First-principles data

Sr3PbTi2O9 (space group P-3m1, No. 164) was studied in MACE-MPA-0 (machine-learned potential), where its volume equals 13 Å³ per atom. Within PBEsol, a nanosheet of arsenic(III) sulfide (uniaxially strained in-plane by +2%, normal to a shortest lattice vector, remaining dimensions unchanged) (remark: without LO-TO splitting) is found to have a highest zone-center phonon of 398 cm⁻¹. Within PBEsol, silica (space group I41/amd, No. 141) is found to have a formation energy of -2.8 eV per atom. In the lab, SiO2 (alpha quartz, P3121) shows a formation enthalpy of -910.94 kJ/mol. Within PBE, ScFeGe (space group P-62m) (+1% biaxial strain in the (10-10) plane) is found to have a volume of 16 Å³ per atom. ordered AlTa0.5Nb0.5N2O (space group P1, No. 1) (+2% (001) biaxial strain, out-of-plane dimension fixed) was studied in PBE, where its theoretical smallest direct gap equals 2.780 eV. Within PBEsol, VSnS4 (space group Cmmm, No. 65) is found to have a magnetic moment of 0.2 μB per atom. Within GFN1-xTB (tight binding), HfSi5C6 (space group Pm, No. 6) is found to have an electron effective mass of 0.66 electron masses. Within PBE, ordered CaZr0.5Hf0.5O3 (space group I4/m, No. 87) (remark: doubtful) is found to have a hole mass (harmonic mean over directions) of 0.809 m_e. ordered CdHf0.5Ti0.5O3 (space group R3, No. 146) (biaxially strained by +2% in the (0001) plane) was studied in PBEsol, where its energy relative to the unstrained cell equals 9.664 meV/atom and its mean in-plane stress, positive in tension equals 6.575 GPa. Within PBEsol, ordered In0.5Ga0.25Al0.25N (space group Pm, No. 6) is found to have a lattice constant a of 5.409 Å, a lattice constant b of 3.314 Å, a lattice constant c of 5.797 Å, a density of 6.112 g/cm³, a mean distance to the nearest neighbour of 1.972 Å and a β of the conventional cell of 90.06 °. KHfPBr2 (space group P-6m2, No. 187) was studied in HSEsol, where its theoretical band gap equals 1.0 eV. A nanosheet of TaSeS was studied in PBE, where its density of states within about 0.2 eV of the Fermi level equals 0.805 states/eV per atom and its mean in-plane Young's modulus of the sheet equals 95.27 N/m.